Computed values

1. amorphous TiO₂ surface with an OH density of 4.1 nm⁻², HfCl4 adsorbed on a full inhibitor layer of acetylacetone (enol) (bound by Hacac + OH* → C5H7O2* + H2O; 2.0 per nm²), 1.46 nm² cell: r2SCAN+rVV10 (remark: not checked against measurements; one patch of a glass that a learned potential made) adsorption energy of the intact molecule, negative when bound -1.92 eV
2. NH₂/NH-terminated amorphous Si₃N₄ (4.3 NH₂/nm², 4.3 NH/nm²), MoO2Br2 adsorbed on a full inhibitor layer of acetic acid (bound by AcOH + NH2* → C2H3O2* + NH3; 4.3 per nm²), less one molecule per cell,, 1.16 nm² cell: HSE06-D3(BJ)//r2SCAN+rVV10 (remark: not checked against measurements; one patch of a glass that a learned potential made; the slab has a lower form) adsorption energy of the intact molecule, negative when bound -1.49 eV
3. Cu₂O(100) with a bridging OH density of 5.6 nm⁻², as a model of the native oxide on Cu, HfCl4 adsorbed, 1.43 nm² cell: rev-vdW-DF2//r2SCAN+rVV10 (remark: not checked against measurements) adsorption energy of the intact molecule, negative when bound -1.35 eV
4. clean iridium (111) surface, HfCl4 adsorbed, 1.02 nm² cell: rev-vdW-DF2//r2SCAN+rVV10 (remark: this method missed its lab check on desorption) adsorption energy of the intact molecule, negative when bound -1.74 eV
5. amorphous HfO2 with 6.7 OH per nm², trimethylgallium adsorbed, 1.19 nm² cell: optB88-vdW//r2SCAN+rVV10 (remark: not checked against measurements; one patch of a glass that a learned potential made) adsorption energy of the intact molecule, negative when bound -1.04 eV
6. clean ruthenium (0001) surface, (ethylcyclopentadienyl)(pyrrolyl)ruthenium adsorbed on a full inhibitor layer of acetylacetone (enol) (bound by Hacac → C5H7O2* + ½ H2; 2.5 per nm²), 1.57 nm² cell: rev-vdW-DF2//r2SCAN+rVV10 (remark: not checked against measurements) adsorption energy of the intact molecule, negative when bound -0.83 eV
7. amorphous SiO₂ surface with an OH density of 4.1 nm⁻², tetrakis(dimethylamido)titanium adsorbed on a full inhibitor layer of acetic acid (bound by AcOH + OH* → C2H3O2* + H2O; 3.4 per nm²), less one molecule per cell,, 1.45 nm² cell: r2SCAN+rVV10 (remark: not checked against measurements; one patch of a glass that a learned potential made; the slab has a lower form) adsorption energy of the intact molecule, negative when bound -0.81 eV
8. clean molybdenum (110) surface, Mo(CO)6 adsorbed on a full inhibitor layer of bis(dimethylamino)dimethylsilane (bound by SiMe2(NMe2)2 → SiC6H17N2* + ½ H2; 2.0 per nm²), 1.54 nm² cell: rev-vdW-DF2//r2SCAN+rVV10 (remark: not checked against measurements) adsorption energy of the intact molecule, negative when bound -0.44 eV
9. TiN (100), bare, tricarbonyl(trimethylenemethane)ruthenium adsorbed on a full inhibitor layer of trimethoxy(propyl)silane (bound by Si(nPr)(OMe)3 → SiC5H13O2* + CH3O*; 1.7 per nm²), 1.78 nm² cell: optB88-vdW//r2SCAN+rVV10 (remark: not checked against measurements; its electronic state is in doubt) adsorption energy of the intact molecule, negative when bound -0.63 eV
10. amorphous Al₂O₃ surface with an OH density of 7.2 nm⁻², bis(tert-butylimido)bis(dimethylamido)molybdenum adsorbed on a full inhibitor layer of ethanol (bound by EtOH + OH* → C2H5O* + H2O; 5.4 per nm²), less one molecule per cell,, 1.11 nm² cell: HSE06-D3(BJ)//r2SCAN+rVV10 (remark: not checked against measurements; crowded by its periodic images; one patch of a glass that a learned potential made; the slab has a lower form) adsorption energy of the intact molecule, negative when bound -1.11 eV
11. clean cobalt (0001) surface, tetrakis(dimethylamido)hafnium adsorbed on a full inhibitor layer of acetylacetone (enol) (bound by Hacac → C5H7O2* + ½ H2; 2.7 per nm²), less one molecule per cell,, 1.47 nm² cell: optB88-vdW//r2SCAN+rVV10 (remark: not checked against measurements) adsorption energy of the intact molecule, negative when bound -0.71 eV
12. amorphous Ta₂O₅ surface with an OH density of 4.7 nm⁻², bis(ethylcyclopentadienyl)ruthenium adsorbed on a full inhibitor layer of bis(dimethylamino)dimethylsilane (bound by SiMe2(NMe2)2 + H* → SiC4H12N* + C2H7N; 3.1 per nm²), 1.27 nm² cell: ωB97M-V//r2SCAN+rVV10 (remark: not checked against measurements; one patch of a glass that a learned potential made; the slab has a lower form) adsorption energy of the intact molecule, negative when bound -0.74 eV
13. clean tungsten (110) surface, (cyclopentadienyl)tris(dimethylamido)hafnium adsorbed on a full inhibitor layer of trimethoxy(propyl)silane (bound by Si(nPr)(OMe)3 → SiC5H13O2* + CH2O* + ½ H2; 2.0 per nm²), 1.48 nm² cell: optB88-vdW//r2SCAN+rVV10 (remark: not checked against measurements) adsorption energy of the intact molecule, negative when bound -1.16 eV
14. bare Cu(111), tetrakis(dimethylamido)titanium adsorbed, 0.88 nm² cell: rev-vdW-DF2//r2SCAN+rVV10 (remark: this method missed its lab check on desorption; crowded by its periodic images) adsorption energy of the intact molecule, negative when bound -0.97 eV
15. amorphous MoO3 with 4.1 OH per nm² (a model of molybdenum's native oxide), aniline adsorbed, 1.46 nm² cell: HSE06-D3(BJ)//r2SCAN+rVV10 (remark: not checked against measurements; an electron probably moves on adsorption; one patch of a glass that a learned potential made; the adsorbed molecule is an ion) adsorption energy of the intact molecule, negative when bound -1.36 eV
16. hydroxylated monoclinic ZrO₂(-111) with 4.5 bridging OH nm⁻², tetrakis(tert-butoxo)hafnium adsorbed, 1.33 nm² cell: rev-vdW-DF2//r2SCAN+rVV10 (remark: not checked against measurements; includes a rearrangement of the surface) adsorption energy of the intact molecule, negative when bound -1.98 eV